Computed values

At the HSE06 level, a near-interface C dangling bond (three C–Si back bonds) in model 2 of polar-face 4H-SiC/SiO2 after H addition (1.0 Å into the 4H-SiC from interface 2, the C face, (000-1), of 4H-SiC against SiO2) (remark: one site in one model) shows a net magnetic moment (spin only) in charge state 0 of 0.00 Bohr magnetons. According to HSE06, O-deficient site (V_O) with added H close to the a-HfO2/a-In3GaZn2O8 interface (0.1 Å into the amorphous HfO2 from interface 1) (remark: one site in one model; the passivant doesn't stay bonded at the defect) has a net magnetic moment (spin only) in charge state +2 of 1 Bohr magnetons, a H–O bond length, the shortest bond of the H atom, in charge state +2 of 0.962 Å, an intrinsic atomic orbital charge, H atom, q = +2 of 0.36 e and a maximum on-site spin moment from Hirshfeld partitioning, on In, charge state +2 of 0.34 Bohr magnetons. At the r²SCAN+rVV10 level, one O2 molecule on free-standing graphene with a six-atom hole (one ring) whose 6 rim atoms are replaced by N (dissociated and chemisorbed) (remark: one such state, which may not be the lowest) shows a net spin magnetic moment μs of 0.00 Bohr magnetons. At the HSE06 level, O-deficient site (V_O) with added N close to the a-Al2O3/a-InGa3Zn2O8 interface (2.6 Å into the amorphous InGa3Zn2O8 from interface 1) (remark: one site in one model) shows a net magnetic moment (spin only) in charge state 0 of 1 Bohr magnetons, a N–Ga bond length, the shortest bond of the N atom, in charge state 0 of 1.852 Å, an intrinsic atomic orbital charge, N atom, q = 0 of -0.97 e and a maximum on-site spin moment from Hirshfeld partitioning, on N, charge state 0 of 0.74 Bohr magnetons. According to HSE06, O-deficient site (V_O) with added H close to the a-SiO2/a-InGaZnO4 interface (1.3 Å into the amorphous InGaZnO4 from interface 1) (remark: one site in one model; the passivant doesn't stay bonded at the defect) has a net magnetic moment (spin only) in charge state +2 of 1 Bohr magnetons, a H–O bond length, the shortest bond of the H atom, in charge state +2 of 0.997 Å, an intrinsic atomic orbital charge, H atom, q = +2 of 0.38 e and a maximum on-site spin moment from Hirshfeld partitioning, on Ga, charge state +2 of 0.38 Bohr magnetons. At the HSE06 level, O-deficient site (V_O) with added H close to the a-Al2O3/a-InGaZnO4 interface (0.7 Å into the amorphous InGaZnO4 from interface 2) (remark: one site in one model; the passivant doesn't stay bonded at the defect) shows a net magnetic moment (spin only) in charge state +3 of 0.00 Bohr magnetons, a H–O bond length, the shortest bond of the H atom, in charge state +3 of 0.965 Å and an intrinsic atomic orbital charge, H atom, q = +3 of 0.38 e. According to HSE06, a Si dangling bond (backed by three N) with added H near the interface of SiO2 on Si3N4 (model 2) (2.3 Å into the amorphous Si3N4 from interface 1) (remark: one site in one model) has a net magnetic moment (spin only) in charge state 0 of 0.00 Bohr magnetons. At the HSE06 level, interstitial H near the interface of amorphous HfO2 on amorphous SiO2 (2.5 Å into the amorphous SiO2 from interface 2, bonded to 1 O at charge +1, bonded to 1 Si at charge -1) (remark: one site in one model; the H stays a proton, with its electrons on the stack's own atoms) shows a net magnetic moment (spin only) in charge state 0 of 1 Bohr magnetons, a H–O bond length, the shortest bond of the H atom, in charge state 0 of 0.970 Å, an intrinsic atomic orbital charge, H atom, q = 0 of 0.42 e and a maximum on-site spin moment from Hirshfeld partitioning, on Si, charge state 0 of 0.69 Bohr magnetons. According to HSE06, a missing germanium atom near the interface of pseudomorphic Si0.75Ge0.25 on Si(001) (0.7 Å into the Si0.75Ge0.25 from interface 1, at a site bonded to 4 Si) (remark: one site in one model) has a net magnetic moment (spin only) in charge state +1 of 1 Bohr magnetons, a minimum silicon–silicon separation across the vacancy in the +1 charge state of 2.94 Å and a maximum on-site spin moment from Hirshfeld partitioning, on Si, charge state +1 of 0.40 Bohr magnetons. At the HSE06 level, Bi substituting for Cl in free-standing monolayer BiOCl (remark: the spin is unsure; such sites, shapes and spins missed their lab check) shows a total spin magnetisation (q = +1) of 3 Bohr magnetons. At the HSE06 level, an Ga3≡N• dangling bond near the Al2O3/GaN(0001) interface (1.3 Å into the GaN from its (000-1) nitrogen-face interface with Al2O3 (interface 2)) (remark: one site in one model) shows a net magnetic moment (spin only) in charge state -1 of 0.00 Bohr magnetons, a N–Ga bond length, the shortest bond of the N atom, in charge state -1 of 1.86 Å and an intrinsic atomic orbital charge, N atom, q = -1 of -0.92 e. At the HSE06 level, a near-interface hydrogen interstitial in HfO2/SiO2/strained Si0.75Ge0.25(001) (lattice-matched in plane to Si) (1.6 Å into the amorphous SiO2 from interface 4, the lower (001) face of Si0.75Ge0.25 against SiO2, bonded to 1 O at charge +1, bonded to 1 Si at charge -1) (remark: one site in one model) shows a net magnetic moment (spin only) in charge state +1 of 0.00 Bohr magnetons, a H–O bond length, the shortest bond of the H atom, in charge state +1 of 0.976 Å and an intrinsic atomic orbital charge, H atom, q = +1 of 0.44 e. At the HSE06 level, a normal As-As bond close to the interface between Al2O3 and the As-terminated In0.5Ga0.5As(001) surface (1.2 Å into the In0.5Ga0.5As from interface 1, the upper As-terminated (001) face of In0.5Ga0.5As against Al2O3, at a site bonded to 1 As + 1 Ga + 1 In) (remark: one site in one model) shows a net magnetic moment (spin only) in charge state +1 of 1 Bohr magnetons, a minimum arsenic–arsenic separation across the vacancy in the +1 charge state of 4.29 Å and a maximum on-site spin moment from Hirshfeld partitioning, on As, charge state +1 of 0.66 Bohr magnetons. At the HSE06 level, O-deficient site (V_O) with added H close to the a-Al2O3/a-InGaZn4O7 interface (0.1 Å into the amorphous Al2O3 from interface 1) (remark: one site in one model; the passivant doesn't stay bonded at the defect; its depth differs with its charge) shows a net magnetic moment (spin only) in charge state +2 of 1 Bohr magnetons, a H–O bond length, the shortest bond of the H atom, in charge state +2 of 0.980 Å, an intrinsic atomic orbital charge, H atom, q = +2 of 0.31 e and a maximum on-site spin moment from Hirshfeld partitioning, on Zn, charge state +2 of 0.28 Bohr magnetons. According to HSE06, Re substituting for B in free-standing single-layer h-BN (remark: the spin is unsure; such sites, shapes and spins missed their lab check) has a total spin magnetisation (q = -1) of 1 Bohr magnetons. According to HSE06, Fe adatom on a freestanding 2H-MoS2 monolayer (remark: may be a broken-symmetry spin state; such sites, shapes and spins missed their lab check) has a total spin magnetisation (q = -1) of 1 Bohr magnetons. According to r²SCAN+rVV10, one sulfur atom on suspended graphene containing a single carbon vacancy (at the transition state for passing through) has a net spin magnetic moment μs of 0.00 Bohr magnetons. According to HSE06, N_Te point defect in suspended monolayer 2H-MoTe2 (remark: such sites, shapes and spins missed their lab check) has a total spin magnetisation (q = +1) of 0.0 Bohr magnetons, a nearest-neighbour N–Mo distance in charge state +1 of 1.96 Å, a q_Bader(N), charge state +1 of -1.20 e, a total spin magnetisation (q = 0) of 1 Bohr magnetons, a nearest-neighbour N–Mo distance in charge state 0 of 1.98 Å and a q_Bader(N), charge state 0 of -1.21 e. According to HSE06, an O vacancy with added N near the interface of amorphous HfO2 on amorphous InGaZn4O7 (6.7 Å into the amorphous InGaZn4O7 from interface 1) (remark: one site in one model) has a net magnetic moment (spin only) in charge state +3 of 2 Bohr magnetons, a N–O bond length, the shortest bond of the N atom, in charge state +3 of 1.234 Å, an intrinsic atomic orbital charge, N atom, q = +3 of -0.20 e and a maximum on-site spin moment from Hirshfeld partitioning, on N, charge state +3 of 0.93 Bohr magnetons. According to HSE06, an N dangling bond (backed by three Ga) with S in place of the N near the interface of Al2SiO5 on GaN(0001) (1.2 Å into the GaN from interface 2, the N face, (000-1), of GaN against Al2SiO5) (remark: one site in one model) has a net magnetic moment (spin only) in charge state +2 of 0.00 Bohr magnetons, a S–Ga bond length, the shortest bond of the S atom, in charge state +2 of 2.201 Å and an intrinsic atomic orbital charge, S atom, q = +2 of -0.14 e. According to HSE06, an O vacancy with added N near the interface of amorphous Al2O3 on bixbyite In2O3(001) (5.2 Å into the amorphous Al2O3 from interface 1) (remark: one site in one model) has a net magnetic moment (spin only) in charge state +1 of 0.00 Bohr magnetons, a N–O bond length, the shortest bond of the N atom, in charge state +1 of 1.532 Å and an intrinsic atomic orbital charge, N atom, q = +1 of -0.69 e. At the HSE06 level, an adatom of Sc on free-standing monolayer 2H-WSe2 (remark: the same atoms are lower as another defect; such sites, shapes and spins missed their lab check) shows a total spin magnetisation (q = +2) of 1 Bohr magnetons, a nearest-neighbour Sc–Se distance in charge state +2 of 2.61 Å, a height of the Sc atom above the outermost atomic plane (q = +2) of 1.74 Å, a q_Bader(Sc), charge state +2 of 1.47 e, a total spin magnetisation (q = +1) of 2 Bohr magnetons and a nearest-neighbour Sc–Se distance in charge state +1 of 2.65 Å. At the HSE06 level, a regular Si-Si bond with added N near the interface of nitrided SiO2 on Si(001) (1.2 Å into the Si from interface 1) (remark: one site in one model) shows a net magnetic moment (spin only) in charge state 0 of 1 Bohr magnetons, a N–Si bond length, the shortest bond of the N atom, in charge state 0 of 1.631 Å, an intrinsic atomic orbital charge, N atom, q = 0 of -1.01 e and a maximum on-site spin moment from Hirshfeld partitioning, on N, charge state 0 of 0.32 Bohr magnetons. According to HSE06, Cr on Hf's site in free-standing monolayer 1T-HfS2 (remark: the spin is unsure; may be a broken-symmetry spin state; a carrier spreads over the cell; such sites, shapes and spins missed their lab check) has a total spin magnetisation (q = 0) of 2 Bohr magnetons. According to HSE06, V_O defect in the interface region of a-Al2O3 on a-In3GaZn2O8 (4.2 Å into the amorphous Al2O3 from interface 1, at a site bonded to 3 Al) (remark: one site in one model) has a net magnetic moment (spin only) in charge state +1 of 1 Bohr magnetons, a minimum aluminum–aluminum separation across the vacancy in the +1 charge state of 2.94 Å and a maximum on-site spin moment from Hirshfeld partitioning, on Al, charge state +1 of 0.20 Bohr magnetons. According to HSE06, a single-atom S adsorbate on free-standing puckered SnS monolayer (remark: such sites, shapes and spins missed their lab check) has a total spin magnetisation (q = +2) of 0.0 Bohr magnetons, a total spin magnetisation (q = +1) of 1 Bohr magnetons, a total spin magnetisation (q = 0) of 0.0 Bohr magnetons, a total spin magnetisation (q = -1) of 1 Bohr magnetons and a total spin magnetisation (q = -2) of 0.0 Bohr magnetons. At the HSE06 level, a Si dangling bond (backed by three N) with P in place of the Si near the interface of Si3N4 on the polar faces of GaN (1.0 Å into the amorphous Si3N4 from interface 2, the N face, (000-1), of GaN against Si3N4) (remark: one site in one model) shows a net magnetic moment (spin only) in charge state +1 of 1 Bohr magnetons, a P–N bond length, the shortest bond of the P atom, in charge state +1 of 1.654 Å, an intrinsic atomic orbital charge, P atom, q = +1 of 1.39 e and a maximum on-site spin moment from Hirshfeld partitioning, on P, charge state +1 of 0.50 Bohr magnetons. According to HSE06, an O vacancy with added 2 H near the interface of orthorhombic Hf0.5Zr0.5O2(100) on amorphous SiO2 (0.3 Å into the orthorhombic Hf0.5Zr0.5O2 from interface 1) (remark: one site in one model) has a net magnetic moment (spin only) in charge state -2 of 0.00 Bohr magnetons. According to HSE06, an N dangling bond (backed by three Ga) with O in place of the N near the interface of Al2O3 on Al0.25Ga0.75N(0001) (1.2 Å into the Al0.25Ga0.75N from interface 2, the N face, (000-1), of Al0.25Ga0.75N against Al2O3) (remark: one site in one model) has a net magnetic moment (spin only) in charge state 0 of 0.00 Bohr magnetons, an O–Ga bond length, the shortest bond of the O atom, in charge state 0 of 1.913 Å and an intrinsic atomic orbital charge, O atom, q = 0 of -0.74 e. According to HSE06, Si_In with added H near the a-HfO2/a-In2O3 interface (3.1 Å into the amorphous In2O3 from interface 1) (remark: one site in one model) has a net magnetic moment (spin only) in charge state +2 of 0.00 Bohr magnetons. According to HSE06, a Si vacancy near the pseudomorphic Si0.5Ge0.5/Si(001) interface (0.7 Å into the Si from interface 1, at a site bonded to 1 Ge + 3 Si) (remark: one site in one model) has a net magnetic moment (spin only) in charge state 0 of 0.00 Bohr magnetons and a shortest Si-Ge distance across the vacancy in charge state 0 of 2.93 Å. At the HSE06 level, a Si dangling bond backed by two Si and one Ge near the interface of the HfO2/SiO2 stack on Si0.5Ge0.5(001) strained to Si (0.6 Å into the Si0.5Ge0.5 from interface 1, the upper (001) face of Si0.5Ge0.5 against SiO2) (remark: one site in one model) shows a net magnetic moment (spin only) in charge state +1 of 0.00 Bohr magnetons, a Si–Ge bond length, the shortest bond of the Si atom, in charge state +1 of 2.336 Å and an intrinsic atomic orbital charge, Si atom, q = +1 of 0.12 e.